HSE06 on r2SCAN+rVV10 geometries predicts that an unsupported (001) nanosheet comprising 6 cationic layers of orthorhombic Pca21-ZrO2 (polar axis: c, cell area: 27 Å², NH3 uptake: 2 per face per cell, face labels: as-cut polarization) (remark: not checked against measurements; the film left that phase as it relaxed, and what it became depends on the search; sensitive to the arrangement of H) has a difference in vacuum energy level, positively poled face minus negatively poled face of -1.26 eV.
LDA on r2SCAN+rVV10 geometries gives an unsupported (001) nanosheet comprising 8 cationic layers of orthorhombic Pca21-Hf0.5Zr0.5O2 ([001] polar axis, Hf and Zr on alternating atomic planes, coverage per 26 Å² of 1 OH⁻ (positive face) and 1 H⁺ (negative face)) (remark: not checked against measurements; sensitive to the arrangement of H) a difference in vacuum energy level, positively poled face minus negatively poled face of 0.27 eV.